DFT results

| compound | space group | functional | CBM effective mass [m₀] |
|---|---|---|---|
| C3Cl3BrN2S3 | P21/m | r2SCAN+D3(BJ) | 4.40 |